| crystal | system | method | remark | result |
|---|---|---|---|---|
| α-Ge | C$_{Ge}$-H$_{i}$ associate, at the measured lattice, charge 0, spin 1/2, about C3v symmetry, nucleus: H with 1 C at 1.11 Å, part of the defect, 2.17 Å from the atom with the most spin | DD-PBE0 on HSE06 geometries | - | isotropic hyperfine constant a of the ¹H nucleus -15.5 MHz; ¹H dipolar hyperfine coupling T (A∥ = a$_{iso}$ + 2T) 16.0 MHz; Voronoi atomic spin population ρ 0.125 electrons |
| cubic GaP | Te$_{P}$-H$_{i}$ associate, charge +1, spin 1/2, about Cs symmetry, nucleus: H with 1 P at 1.50 Å, part of the defect, 4.13 Å from the atom with the most spin | HSE06 | this charge is never the stable one | isotropic hyperfine constant a of the ¹H nucleus 402 MHz; ¹H dipolar hyperfine coupling T (A∥ = a$_{iso}$ + 2T) 0.76 MHz; Voronoi atomic spin population ρ 0.203 electrons; atomic s spin population ρ$_s$ (PAW sphere) 0.103 electrons; l = 1 component of the spin population in the atom's PAW sphere -0.001 electrons |